Computed values

Q: What does LAK on r2SCAN geometries give for an O atom (bonded to 4 Ga; 3.21 Å from the defect) at an O vacancy holding one H (charge -1; as H on metal; the missing O was bonded to 3 Ga; nearest metals Ga at 1.8 Å, Ga at 2.0 Å, Ga at 2.3 Å, In at 2.8 Å and Ga at 2.9 Å) in non-crystalline In–Ga–Zn oxide with [In]:[Ga]:[Zn] = 1:4:1 (remark: such values missed their lab check; a learned potential made the glass; metals trap two of the electrons, and in HSE06 such forms are almost never as stable as charge +1; includes a lasting rearrangement of the glass)?
A: The electric quadrupole coupling constant C_Q of the O-17 nucleus is -2.42 MHz.

Task: estimate the r2SCAN+rVV10 result for the reaction Hf(OtBu)4 → C16H35HfO4* + H* (by C-H scission; Hf(OtBu)4 = tetrakis(tert-butoxo)hafnium) at a full inhibitor layer of butanal (bound by butanal → C4H7O* + ½ H2; 3.8 per nm²), less one molecule per cell, on bare Ru(0001) (1.57 nm² cell) (remark: not checked against measurements).
Answer: apparent activation energy relative to the separated reactants -0.28 eV, surface reaction barrier starting from the adsorbed state 0.99 eV, shift of the transition-state energy by the inhibitor, inhibited less uninhibited surface, each at its best site 2.04 eV and reaction energy to the adsorbed products, relative to the separated reactants -1.01 eV

Q: What does PBEsol on r2SCAN geometries give for an additional ruthenium atom in the amorphous HfAl<sub>2</sub>O<sub>5</sub> matrix (+2 charge state, average over supercells) (remark: not checked against measurements; a learned potential made the glass; an electronic state is unsure)?
A: The E<sub>m</sub> for migration 10 Å away from the lowest-energy site is 3.54 eV.

Task: estimate the CCSD(T)//ωB97X-D3(BJ) result for dissociative electron attachment to gas-phase CCl<sub>2</sub> yielding CCl⁻ + Cl (remark: not checked against measurements).
Answer: E<sub>th</sub> (thermochemical, 0 K) 2.10 eV